First-principles data

DFT-r2SCAN predicts that the (10-11) surface of Mn2Te3 (space group P63/mcm) (4.0 Å film) has a net magnetization of 1.6 Bohr magnetons per atom.
MS-PBEl predicts that a cadmium substitutional on gallium (next to 4 Ir) in Ir$_2$RhGa$_6$ (space group P-3m1) (1 out of 24) has a density of states N(E) averaged over approximately E$_F$ ± 0.4 eV of 0.411 states/eV per atom.
DFT (LDA) predicts that Pt substituting for Ag in Au5Ag (space group P-6m2) (1 in 4) (remark: doubtful) has a density of states N(E) averaged over approximately E$_F$ ± 0.4 eV of 0.318 states/eV per atom.
DFT (LDA) predicts that MgAl$_2$GeN$_4$ (100) (space group I-42m) (film thickness 4.5 Å) has a WF of 6.0 eV.
r2SCAN+rVV10 gives Nb$_5$Cr$_4$Fe (101) (space group P4/mmm) (film thickness 6.0 Å) a WF of 4.0 eV.
DFT-PBEsol gives Ti$_4$Mo (010) (space group P2$_1$/m) (film thickness 4.4 Å) a calculated VBM–CBM gap of 0.0 eV.
optB88-vdW gives a neutral magnesium vacancy (next to 4 In and 4 Mg) in Ca$_3$Mg$_3$In$_8$ (space group C2/m) (28-atom cell, chemical potentials of the pure elements) (remark: doubtful: it includes the strain energy of another functional's geometry) an E$_{form}$ of 0.5 eV.
DFT-r2SCAN predicts that a zirconium substitutional on calcium in Ca$_2$MnPd$_3$As$_4$ (space group P-4m2) (1 out of 8) (remark: doubtful) has a cell spin magnetic moment of 16.28 μ_B.
PBEsol+DMFT gives Co$_2$B (dicobalt boride) (space group I4/mmm) a largest lasting magnetic moment of any d shell in the paramagnetic regime of 0.364 μ_B, a max. instantaneous d moment of 1.475 μ_B and a mass enhancement m*/m of 1.635.
DFT-r2SCAN gives Li2MgCoN2 (space group R3m) (remark: not the ground state) a volume per atom of 10 Å^3/atom.
DFT-r2SCAN gives ZnAlGaSe$_2$S$_2$ (space group P222) a volume per atom of 22 Å^3/atom.
rMS-RPBEl gives AgAuSn2 (space group Pnnm) (remark: doubtful: it includes the strain energy of another functional's geometry) an alloy formation enthalpy from the P63/mmc parent compounds AuSn and AgSn of -10.70 meV/atom.